* Zn2SnO4 (P4122) with Sb on 12.5% of the Zn sites (3.1×10²¹ cm⁻³), periodic array of neutral dopants, site beside 4 O, at the undoped r2SCAN lattice, site symmetry 2, no spin-orbit coupling: r2SCAN (remark: not checked against measurements; its carriers are neither clearly free nor bound) calculated mean energy of the Sb s level in the gap (above the valence band edge) 1.14 eV, calculated bottom of the Sb s level in the gap (above the valence band edge) 0.37 eV, calculated top of the Sb s level in the gap (above the valence band edge) 1.53 eV, filling of the Sb s level in the gap 100 %, share on Sb of the Sb s level in the gap 29 %